First-principles data

| Crystal | Space group | Functional | Result |
|---|---|---|---|
| SnPbCa4 | P4/mmm, #123 | DFT-r2SCAN | electric field gradient Vzz at Ca -0.092 ×10²¹ V/m²; Ca quadrupolar asymmetry parameter ηQ 0.91; modulus of the calcium nuclear quadrupole coupling e²Qq/h 0.091 MHz; max. NQR freq. (Ca) 0.018 MHz; electric field gradient Vzz at Pb 0.42 ×10²¹ V/m²; Pb quadrupolar asymmetry parameter ηQ 0.00 |
| K7O12Cl | R-3, #148 | DFT-HSE06 | theoretical bandgap energy 2.33 eV |
| MnBi2S4 | Fd-3m, #227 | r2SCAN+rVV10 | elastic constant C11 85.7 GPa; elastic constant C12 53.1 GPa; elastic constant C44 22.9 GPa |
| MnBeK2Cl6 | R32, #155 | r2SCAN+U+rVV10 | magnetic moment per atom 0.50 μB per atom |